zinc tantalate (No. 136); PBE; heat of formation: -2.5 eV/atom
hafnium tungsten molybdenum nitride (HfWMo2N4) (No. 10); LAK; computed VBM–CBM gap: 0.0 eV
barium zirconium titanium oxide (Ba2ZrTiO6) (No. 123), (100) biaxial strain, ε = +3%; PBE; electron effective mass m*: 0.64 mₑ
Pt3Ag2Cu7 (P-4m2); EAM (force field); elastic tensor component C44: 66.20 GPa